Calculated properties

YNaOS [#156] (on the lattice of YAgOS) was studied in PBEsol (remark: without LO-TO splitting), where its top optical phonon equals 648 cm⁻¹.